With PBEsol+SOC, we obtain for IrNbMoTi (F-43m, #216) a density of states within about 0.2 eV of the Fermi energy of 0.641 states/eV per atom and an average v_F of 2.666 10⁵ m/s.
With LDA, we obtain for CdGa3 (P4/mmm) (on the lattice of MgGa3) a density of states within about 0.2 eV of the Fermi energy of 0.329 states/eV per atom and an average v_F of 14.31 10⁵ m/s.
With PBEsol+SOC, we obtain for IrRuSrO6 (P312, #149) a density of states within about 0.2 eV of the Fermi energy of 0.478 states/eV per atom, a highest spin moment of any atom of 0.723 Bohr magnetons and a largest absolute orbital contribution to an atom's magnetic moment of 0.030 Bohr magnetons.
Calculations on Pd5Ru (P-62m, #189) (+3% uniaxial strain parallel to [11-20]) with r²SCAN+rVV10 yield a density of states within about 0.2 eV of the Fermi energy of 1.814 states/eV per atom, an E_strained − E_unstrained of 7.154 meV/atom and a uniaxial tensile stress (negative in compression) of 5.071 GPa.
With r²SCAN, we obtain for GaZn2Sr (R-3m, #166) a density of states within about 0.2 eV of the Fermi energy of 0.470 states/eV per atom, an average v_F of 6.571 10⁵ m/s, a polycrystalline shear modulus in the Voigt-Reuss-Hill approximation of 23.45 GPa, a Young's modulus (Voigt–Reuss–Hill average) of 60.39 GPa, a ν_VRH of 0.288 and a polycrystalline longitudinal sound velocity of 3.863 km/s.
Calculations on SnCuHf (P63mc, #186) (+2% uniaxial strain parallel to [1-100]) with SCAN+rVV10 yield a density of states within about 0.2 eV of the Fermi energy of 0.345 states/eV per atom.
With HSE06, we obtain for GaHf2Si3 (R-3m, #166) a density of states within about 0.2 eV of the Fermi energy of 0.448 states/eV per atom.
With mBEEF, we obtain for PbSi4C (Imm2) (-1.2% uniaxial strain along [010]) a density of states within about 0.2 eV of the Fermi energy of 0.236 states/eV per atom, an E_strained − E_unstrained of 1.280 meV/atom and a uniaxial tensile stress (negative in compression) of -1.802 GPa.
Calculations on ScCa2Se3 (Immm, #71) with PBEsol yield a density of states within about 0.2 eV of the Fermi energy of 0.377 states/eV per atom.
Calculations on CsN2 (I4/mmm, #139) with MS-PBEl yield a density of states within about 0.2 eV of the Fermi energy of 0.764 states/eV per atom and an average v_F of 3.315 10⁵ m/s.
With TPSS, we obtain for Si4GeSn3 (Cmm2, #35) ((001) in-plane biaxial strain of +4.5%, no out-of-plane cell relaxation) a density of states within about 0.2 eV of the Fermi energy of 0.040 states/eV per atom.
Calculations on Li2ZrHf (P4mm, #99) with r²SCAN yield a density of states within about 0.2 eV of the Fermi energy of 0.531 states/eV per atom and an average v_F of 3.171 10⁵ m/s.
Calculations on Lu2Rh2Sb (Immm) with OFR2 yield a density of states within about 0.2 eV of the Fermi energy of 0.407 states/eV per atom.
Calculations on Ba2TiSnS6 (Fm-3m) with PBEsol yield a density of states within about 0.2 eV of the Fermi energy of 0.206 states/eV per atom, a polycrystalline shear modulus in the Voigt-Reuss-Hill approximation of 34.87 GPa, a Young's modulus (Voigt–Reuss–Hill average) of 89.89 GPa, an elastic tensor component C11 of 121.1 GPa, an elastic tensor component C12 of 45.85 GPa and an elastic tensor component C44 of 33.15 GPa.
Calculations on NiRu5 (P-6m2, #187) (constrained to the Ru5Pt lattice) with r²SCAN+rVV10 yield a density of states within about 0.2 eV of the Fermi energy of 1.013 states/eV per atom.
With HSE06, we obtain for Mn3Ir3CrV (P-6m2, #187) (-2% uniaxial strain parallel to [11-20]) (remark: doubtful: the cells may differ in a second way, such as a distortion that only some of them made, so their differences needn't come from the stated change) a density of states within about 0.2 eV of the Fermi energy of 0.603 states/eV per atom, an E_strained − E_unstrained of -27.00 meV/atom and a uniaxial tensile stress (negative in compression) of -2.946 GPa.
With HSE12s, we obtain for MoNb2Hf (Immm, #71) a density of states within about 0.2 eV of the Fermi energy of 0.922 states/eV per atom and an average v_F of 4.652 10⁵ m/s.
Calculations on Al3Rh (Pmmn, #59) with PBEsol yield a density of states within about 0.2 eV of the Fermi energy of 0.117 states/eV per atom, a polycrystalline shear modulus in the Voigt-Reuss-Hill approximation of 68.84 GPa, a Young's modulus (Voigt–Reuss–Hill average) of 178.4 GPa, a ΔE (vs. P63/mmc phase) of 65.04 meV/atom, a ν_VRH of 0.295 and a polycrystalline longitudinal sound velocity of 6.659 km/s.
With r²SCAN, we obtain for SnLu2N (R-3m, #166) a density of states within about 0.2 eV of the Fermi energy of 0.237 states/eV per atom, an average v_F of 6.669 10⁵ m/s, a ħω_p (directional average) of 4.162 eV, an in-plane Drude plasma frequency of 4.830 eV, a bulk resistivity × MFP, directional mean of 21.43 10⁻¹⁶ Ω m² and a basal-plane ρλ of 16.39 10⁻¹⁶ Ω m².
Calculations on MoZrSe3Te (P3m1, #156) with r²SCAN+rVV10+SOC yield a density of states within about 0.2 eV of the Fermi energy of 0.341 states/eV per atom.
With r²SCAN, we obtain for BaPtZn (P-6m2) a density of states within about 0.2 eV of the Fermi energy of 0.344 states/eV per atom, an average v_F of 5.730 10⁵ m/s, a ħω_p (directional average) of 3.800 eV, an in-plane Drude plasma frequency of 4.153 eV, a c-axis unscreened plasma energy of 2.969 eV and a bulk resistivity × MFP, directional mean of 24.63 10⁻¹⁶ Ω m².
Calculations on Nb3AsP2 (P-6m2) with HSE06 yield a density of states within about 0.2 eV of the Fermi energy of 0.148 states/eV per atom, a polycrystalline shear modulus in the Voigt-Reuss-Hill approximation of 124.4 GPa, a Young's modulus (Voigt–Reuss–Hill average) of 308.1 GPa, an elastic tensor component C11 of 283.0 GPa, an elastic tensor component C12 of 115.5 GPa and an elastic tensor component C13 of 148.3 GPa.
With r²SCAN, we obtain for MoWN (P4/nmm, #129) a density of states within about 0.2 eV of the Fermi energy of 0.395 states/eV per atom.
Calculations on CrVMoTaC2 (P4mm, #99) (+2% uniaxial strain parallel to [110]) with MS-PBEl yield a density of states within about 0.2 eV of the Fermi energy of 0.507 states/eV per atom, an E_strained − E_unstrained of 7.752 meV/atom and a uniaxial tensile stress (negative in compression) of 10.63 GPa.
With r²SCAN, we obtain for TiV2MoN4 (P3m1) a density of states within about 0.2 eV of the Fermi energy of 0.520 states/eV per atom, a polycrystalline shear modulus in the Voigt-Reuss-Hill approximation of 224.1 GPa, a Young's modulus (Voigt–Reuss–Hill average) of 549.6 GPa, an elastic tensor component C11 of 571.1 GPa, an elastic tensor component C12 of 195.7 GPa and an elastic tensor component C13 of 173.8 GPa.
With OFR2, we obtain for MoTiC (Cm, #8) a density of states within about 0.2 eV of the Fermi energy of 0.474 states/eV per atom.
Calculations on Ga2CuAg (I-4m2, #119) with HSE06 yield a density of states within about 0.2 eV of the Fermi energy of 0.287 states/eV per atom and an average v_F of 12.22 10⁵ m/s.
With HSE06, we obtain for Al4InPtY (P4/mmm, #123) a density of states within about 0.2 eV of the Fermi energy of 0.322 states/eV per atom.
Calculations on AgY2Cd (P4/mmm, #123) ((001) in-plane biaxial strain of +2.4%, no out-of-plane cell relaxation) with HSE06 yield a density of states within about 0.2 eV of the Fermi energy of 0.582 states/eV per atom, an average v_F of 5.382 10⁵ m/s, an E_strained − E_unstrained of 12.43 meV/atom and an average in-plane stress (σ_xx + σ_yy)/2 (tensile > 0) of 3.194 GPa.
Calculations on CuCoMo6 (Pm-3, #200) with HSE06 yield a density of states within about 0.2 eV of the Fermi energy of 0.638 states/eV per atom and a spin polarization ratio near the Fermi energy of -0.47 %.
With LAK, we obtain for SnGe (Pmma) a density of states within about 0.2 eV of the Fermi energy of 0.043 states/eV per atom.
Calculations on YAuGa (P63/mmc) with HSEsol yield a density of states within about 0.2 eV of the Fermi energy of 0.395 states/eV per atom, a polycrystalline shear modulus in the Voigt-Reuss-Hill approximation of 59.82 GPa, a Young's modulus (Voigt–Reuss–Hill average) of 149.8 GPa, a ν_VRH of 0.252, a polycrystalline longitudinal sound velocity of 4.310 km/s and a speed of sound (shear waves, polycrystal) of 2.482 km/s.